Computed values

compound & symmetry & system & functional & remark & result & lab value \\
\hline
BaBiO$_2$Br & I4mm, tetragonal & (100)-oriented surface, 6.1-Å-thick slab & SCAN & - & ionization energy 4.9 eV & - \\
NiAuIn$_2$ & C2/m, monoclinic & - & PBEsol & - & unit-cell edge length a 10.76 Å; lattice constant b 9.025 Å; c-axis length 5.423 Å; β (conventional cell) 117.8 deg & - \\
Al$_2$Ga$_2$PAs$_2$Sb & Cm, monoclinic & - & rev-vdW-DF2 & - & harmonic average of the effective mass of holes over crystal directions 0.158 m₀ & - \\
BiTeI & P6$_3$mc, hexagonal & two-dimensional (2D) nanosheet, 4 ML & PBE+D3(BJ) & - & energy of cleavage 0.3 J m⁻² & - \\
Cd$_2$As$_2$O$_7$ & - & film, in (110) orientation,, about 11 Å thick, with sulfur in place of the outermost oxygen & PBEsol & - & average nearest-neighbor distance ⟨d$_{NN}$⟩ 1.835 Å; thickness d from the bottommost to the topmost atom 11.24 Å; distance from a substituent to the closest unsubstituted atom of the slab 2.154 Å & - \\
In$_3$GaSe$_2$S$_2$ & P3m1, trigonal & cadmium replacing indium (site 1 of 3), -3% biaxial strain in the (0001) plane, 1/12 doping & PBE+D3(BJ) & doubtful: the moment doesn't fit the electron count, so bands are partly filled on this k-mesh & total spin magnetic moment of the cell 0.555 μ_B; maximum atom-resolved spin moment 0.025 μ_B & - \\
Ga$_2$PAs & P3m1, trigonal & neutral arsenic monovacancy, 36 atoms per supercell, pure elements as reference & MACE-MPA-0 (machine-learned potential) & - & ΔE$_f$ 2.6 eV & - \\
open-framework Si (Si24) & Cmcm & neutral Si vacancy (site 2 of 3), 36-atom cell & rSCAN & doubtful & total spin magnetic moment of the cell 2 μ_B & - \\
Ti$_2$NbCN$_2$ & P3m1, trigonal & neutral carbon monovacancy, 24 atoms per supercell, pure elements as reference & WC & doubtful: it includes the strain energy of another functional's geometry & ΔE$_f$ 1.1 eV & - \\
RhCuAl4 & I422 & (100) surface, 6.0 Å film & revPBE & - & theoretical band gap 0.0 eV & - \\
Li3Mg3Ag2 & Amm2 & Cd substituting for Li (site 1 of 2), 1 in 12 & PBEsol & - & D(E) averaged from about 0.4 eV below to about 0.4 eV above E$_F$ 0.355 states/eV per atom & - \\
L12 Fe$_3$Ni & Pm-3m, cubic & - & MACE-MPA-0 (machine-learned potential) & doubtful: the cell and its end members may not have kept one structure & ΔH$_{mix}$ from the Fm-3m end members Fe and Ni -45.73 meV atom⁻¹ & - \\
CaZn$_2$Sb$_2$ & P-3m1, trigonal & (11-20)-oriented surface, 6.6-Å-thick slab & LDA & - & γ$_{surf}$ 0.7 J m⁻² & - \\
alpha′-CoFe & - & (110)-oriented surface, 9.9-Å-thick slab & PBEsol & - & work function Φ 5.0 eV & - \\
Sr$_3$P$_4$ & Fdd2, orthorhombic & (010)-oriented surface, 12.9-Å-thick slab & rSCAN & - & theoretical direct band gap 1.117 eV & - \\
Zn$_5$S$_4$Se & I-4, tetragonal & aluminum replacing zinc (next to 4 S), on 1 of 15 sublattice sites & vdW-DF-cx & - & theoretical widest gap in the density of states around E$_F$ 1.916 eV; theoretical occupied-unoccupied gap 0.000 eV & - \\
NiAs-type SnCu & P6$_3$/mmc, hexagonal & (10-10)-oriented surface, 3.5-Å-thick slab & PBE+D3(BJ) & doubtful: it includes the strain energy of another functional's geometry & γ$_{surf}$ 1.1 J m⁻² & - \\
N-phase NaNbO$_3$ & - & (11-20)-oriented surface, 5.5-Å-thick slab & LDA & - & electron affinity 2.7 eV & - \\
La4HfZr3O14 & R-3m & H substituting for O (next to 2 Zr), 1 in 28 & PBEsol & - & theoretical widest gap in the density of states around E$_F$ 3.045 eV; theoretical occupied-unoccupied gap 0.470 eV & - \\
Bi$_2$Te$_3$ & R-3m, rhombohedral & two-dimensional (2D) nanosheet, 2 ML & r²SCAN+D3(BJ) & - & electron affinity 4.3 eV & Bi2Te3 (R-3m): electron affinity = 5.2 eV \\
MnBi2P2I2 & R-3m & sheet, 1 layer & rev-vdW-DF2 & - & average nearest-neighbor distance ⟨d$_{NN}$⟩ 2.887 Å; thickness d from the bottommost to the topmost atom 10.34 Å; unit-cell edge length a 4.049 Å & - \\
InAlN$_2$ & Pmc2$_1$, orthorhombic & (010)-oriented surface, 11.6-Å-thick slab & PBE & - & average nearest-neighbor distance ⟨d$_{NN}$⟩ 1.954 Å; film thickness (nucleus to nucleus) 9.412 Å; separation of the closest pair of atoms 1.895 Å & - \\
Ge$_2$As$_2$Te$_5$ & P-3m1, trigonal & neutral tellurium monovacancy (next to 3 As), 36 atoms per supercell, pure elements as reference & LDA & doubtful: it includes the strain energy of another functional's geometry & ΔE$_f$ 1.9 eV & - \\
MgZnO2 & Cm & (010) surface, 4.9 Å film & PBEsol & - & electron affinity 3.5 eV & - \\